Computed values

AgBi2ScS5 (Cmc21) was studied in r²SCAN, where its VB1–VB2 splitting equals 0.06 eV.

Within r²SCAN, MnAlSi (Pnma) is found to have a me* along c of 1.1 m₀, an electron effective mass along [010] of 1.1 m₀ and an electron mass parallel to the a-axis of 2.5 m₀.

Ca4ScS5 (I4/mmm) was studied in r²SCAN, where its interband contribution to ε2 at 0.5 eV equals 0.01, its interband contribution to ε2 at 0.75 eV equals 8.1, its interband contribution to ε2 at 1 eV equals 5.4, its interband contribution to ε2 at 1.25 eV equals 2.2, its interband contribution to ε2 at 1.5 eV equals 0.93 and its interband contribution to ε2 at 2 eV equals 0.21.

Within r²SCAN, SrSc4Pt5 (P4/mmm) is found to have a real relative permittivity (n² − k²) at 633 nm of -8.2 and an imaginary part of the dielectric function at 633 nm of 8.4.

Rb3Ce3PuS8 (R-3m) was studied in r²SCAN+rVV10, where its Rb-site Vzz equals -5.07 ×10²¹ V/m², its electric field gradient asymmetry η at the rubidium nucleus equals 0.44, its size of the Rb NMR quadrupolar coupling CQ equals 16.4 MHz and its maximum rubidium nuclear quadrupole resonance (NQR) frequency equals 8.43 MHz.

Within r²SCAN, YU2N2S3 (I4/mmm) is found to have a net magnetization of 0.36 Bohr magnetons per atom.

NbPtSe5 (Cmcm) was studied in r²SCAN+rVV10, where its N(EF) including spin-orbit coupling equals 0.19 per eV per atom.

Within r²SCAN+rVV10, Sn2SiSe4 (Cm) is found to have an electron effective mass me* at 11° to [101] of 0.26 m₀, an electron effective mass along [010] of 0.44 m₀ and an electron effective mass me* at 15° to [10−1] of 0.81 m₀.

Within r²SCAN, Fe6CoSi (P4/mmm) is found to have a logarithmic derivative of the magnetic moment with respect to volume of 0.61 and a bulk modulus (K) of 184 GPa.

Sc3Bi2Sb (Immm) was studied in r²SCAN+rVV10 (remark: metallic, and in good metals electrons carry most of the heat), where its ratio of bulk to shear moduli (K/G) equals 1.76, its longitudinal speed of sound equals 4.10 km s⁻¹, its vt equals 2.33 km s⁻¹, its vm equals 2.59 km s⁻¹, its θD equals 260 K and its minimum lattice thermal conductivity κ_min equals 0.55 W/(m·K).

Within r²SCAN, CaSc3Rh4 (R-3m) is found to have a modulus of rigidity (G) of 53.0 GPa, a modulus of elasticity in tension of 139 GPa, a Poisson coefficient of 0.31, a crystallographic density Dx of 7.10 g/cm3, a bulk modulus (K) of 125 GPa and an elastic anisotropy index Aᵁ of 0.12.

Na3PaU2S6 (C2/m) was studied in r²SCAN, where its mean Bader basin volume V_Bader of Na equals 9.2 Å^3, its mean Bader basin volume V_Bader of Pa equals 20.7 Å^3, its mean Bader basin volume V_Bader of U equals 21.4 Å^3 and its mean Bader basin volume V_Bader of S equals 31.0 Å^3.